DFT (r2SCAN) run on amorphous InGaZnO4, Ga atom (bonded to 4 O; 3.50 Å from the defect) at an O vacancy (charge +2; the missing O was bonded to 1 In, 1 Ga and 2 Zn; nearest metals Ga at 2.0 Å, Zn at 2.1 Å, Zn at 2.2 Å, In at 2.4 Å and Ga at 3.5 Å) (remark: such values missed their lab check; a learned potential made the glass; the sign means little, as η is near 1) finished: C_Q(⁷¹Ga) = 12.9 MHz, η (EFG) = 0.94